crystal  symmetry  theory  volume [Å³ per atom]
Li2TiCrS4  P2/m  GGA-PBEsol  15.1
PbMg3Zn2Se6  Cm  r²SCAN  24.9
Sr4ZrPb3O12  P-1  r²SCAN  14.5
Mg2CdO3  P4/nmm  GGA-PBEsol  10.8